the elementary step *TaCl → *Ta + *Cl on the Al-terminated (110) surface of Al₃Ta was studied in harmonic transition-state theory on r2SCAN+rVV10//rev-vdW-DF2 (remark: the same calculation in rev-vdW-DF2 missed its lab check on barriers), where its log10 of the forward rate constant in s⁻¹ (200 °C) equals -0.3, its log10 of the forward rate constant in s⁻¹ (300 °C) equals 1.9, its log10 of the forward rate constant in s⁻¹ (400 °C) equals 3.5 and its log10 of the backward rate constant in s⁻¹ (300 °C, per site at unit coverages) equals 11.1.
Within optB88-vdW//rev-vdW-DF2, the fragmentation of cyclo[C(CH₂CH₃)(SiI₃)CHCHCHCH] into ethylcyclopentadienyl and SiI₃ (all species adsorbed) on the Ru/Si-terminated (110) plane of RuSi in its CsCl-type phase (remark: not checked against measurements) is found to have a reaction energy (each species adsorbed separately) of -1.73 eV.
Within r2SCAN with HSE06 band edges, Ba replacing Ga in indium gallium zinc oxide (ZnInGaO₄) [No. 160] (remark: a further charge may be stable; this method missed its lab check) is found to have a highest stable charge of 0.00 e and a lowest stable charge of -1 e.
Within r2SCAN with HSE06 band edges, Br replacing O in cassiterite (tin dioxide) (chemical potentials referenced to the elemental phases) (remark: not converged with the cell's size; not checked against measurements) is found to have a formation energy with Fermi level in mid gap of 4.23 eV and a most stable charge with Fermi level in mid gap of 1 e.
A Mo interstitial in bixbyite yttrium oxide was studied in DD-RSH-CAM (remark: a lower state may be missing; less sure for a partly filled d or f shell; an unsure finite-size correction; the host's gap may be too wide; this method missed its lab check), where its transition level above valence band (+6/+5) equals 1.44 eV and its transition level below conduction band (+6/+5) equals 5.64 eV.
Within PBEsol on rescaled r2SCAN cells, amorphous Zr₄₁Si₁₁N₄₈ (spin-degenerate calculation) (remark: not checked against measurements; a learned potential made the glass) is found to have a density of 5.54 g/cm³.
Within scalar-relativistic MP2, a two-atom system of uncharged Zn and Ta in free space (most stable electronic state found, E = 0 for the dissociated atoms) (remark: not checked against measurements; lacks spin-orbit coupling, which matters here) is found to have an interaction energy (1 Å apart) of 156.1 eV, an interaction energy (1.1 Å apart) of 97.51 eV, an interaction energy (1.2 Å apart) of 61.78 eV, an interaction energy (1.3 Å apart) of 39.82 eV, an interaction energy (1.4 Å apart) of 26.15 eV and an interaction energy (1.5 Å apart) of 17.45 eV.
The ligand transfer F* + Si(CH3)4 → CH3* + SiF(CH3)3, which hands CH3 to a top Al atom (originally bonded to 3 O and 3 F) on fluorinated α-Al2O3(0001), with 15.3 F per nm² (1.37 nm² cell) was studied in rev-vdW-DF2//r2SCAN+rVV10 (remark: r2SCAN+rVV10 missed its lab check on barriers; a surface atom is also pulled from its site), where its activation barrier (from the adsorbed state) equals 3.10 eV, its transition-state energy (relative to the separated reactants) equals 2.86 eV, its reverse barrier (from the adsorbed products) equals 1.31 eV and its overall barrier (largest rise from any state to a later one, desorption included) equals 3.10 eV.
Within transition-state theory on optB88-vdW//r2SCAN+rVV10, trichloro(cyclopentadienyl)hafnium adsorbed on a-MoO₃ with 4.1 OH/nm² (Mo native oxide model) (cell footprint 1.46 nm²) (remark: not checked against measurements; one patch of a glass that a learned potential made) is found to have a Arrhenius activation energy of molecular desorption (250 °C) of 1.10 eV, a log10 of the rate constant of molecular desorption in s⁻¹ (150 °C) of 5.1, a log10 of the rate constant of molecular desorption in s⁻¹ (250 °C) of 7.6, a log10 of the rate constant of molecular desorption in s⁻¹ (350 °C) of 9.3 and a log10 of the rate constant of molecular desorption in s⁻¹ (450 °C) of 10.5.
The etch step *AlCl + *Cl → AlCl2(g) (the Al is an adatom, and takes Cl from the terrace) on RuAl(110) with 4.0 Cl per nm² on its terrace (1.00 nm² cell) was studied in rev-vdW-DF2//r2SCAN+rVV10 (remark: not checked against measurements; its electronic state is in doubt; r2SCAN+rVV10's magnetism here may be an artefact; the open-shell product is less sure), where its overall barrier (largest rise from any state to a later one, desorption included) equals 3.67 eV.
Within r2SCAN+rVV10//rev-vdW-DF2, splitting of Rh(CH₃)F₅* into co-products RhF₅* and CH₃* on the (111) face of rhodium (remark: this method puts whole depositions too far uphill; the energy of spin polarization is rev-vdW-DF2's; the slab's lower magnetic state isn't used) is found to have a reaction energy (each species adsorbed separately) of -1.00 eV.
The etch step (*NH)2(*O)SiF + HCl(g) → (*NH)2SiClF + *OH (HCl breaking the Si-O back bond; NH in place of two of the site's O neighbours) on α-cristobalite SiO2(101) with 4.9 single silanols per nm² (1.63 nm² cell) was studied in r2SCAN+rVV10, where its length of the new Si-Cl bond in the product equals 2.07 Å and its length of the new O-H bond in the product equals 0.97 Å.
Within r2SCAN+rVV10, a 5-atom Mo cluster on bare TiN(100) (unreacted with the surface) (remark: this method missed its lab check; the program warned about an electronic state) is found to have an energy of the heaped or upright form less the flat-lying form of -0.20 eV.
The V_Rh–O complex in rhodium aluminide (RhAl) [No. 221] (O adjacent to 4 Al and 1 Rh) was studied in r2SCAN meta-GGA (remark: not checked against measurements), where its binding energy of interstitial O to the vacancy (positive if they attract, without zero-point energy) equals 2.38 eV and its binding energy of interstitial O to the vacancy (positive if they attract, with zero-point energy) equals 2.39 eV.
a two-atom system of uncharged Si and P in free space (lowest-energy state found, zero impact parameter, as a function of c.m. collision energy) was studied in scalar-relativistic CCSD(T) (remark: not checked against measurements), where its distance of closest approach (at 1000 eV) equals 0.4057 Å and its distance of closest approach (at 3000 eV) equals 0.2448 Å.
Within r2SCAN+rVV10, AsH₃ adsorbed on the clean m-HfO₂(1̄11) surface (undissociated, 0.76 molecules/nm²) is found to have a shortest bond from adsorbate As to surface Hf of 2.97 Å and a largest change in As-H bond length on adsorption of -0.014 Å.